HfSi2O6 in C222, #21, at 20 GPa by PBEsol => harmonic mean of the directional hole effective masses 1.108 mₑ
Zn6SSe4Te in P3m1 by LDA => harmonic mean of the directional hole effective masses 0.273 mₑ
Cs2ThBr6 in Fm-3m by PBEsol (remark: doubtful) => harmonic mean of the directional hole effective masses 1.484 mₑ
Pb2CdBeSe4 in P3m1, #156 by optPBE-vdW => harmonic mean of the directional hole effective masses 0.820 mₑ
C26H10F4S4 in P21/c, at 1.5 GPa by HSE06+D3(BJ) (remark: doubtful) => harmonic mean of the directional hole effective masses 4.342 mₑ
Ba3ZrTi2O9 in Amm2, #38, at 6 GPa by PBEsol (remark: doubtful) => harmonic mean of the directional hole effective masses 1.318 mₑ
Cd4Pb3S6Se in R3m, #160 by PBEsol => harmonic mean of the directional hole effective masses 1.281 mₑ
Na2TlNbO4 in I-42m, #121, (110) plane strained biaxially by +2% by r²SCAN => harmonic mean of the directional hole effective masses 2.346 mₑ, strain energy per atom 1.687 meV/atom, mean in-plane stress σ∥ (positive = tensile) 0.934 GPa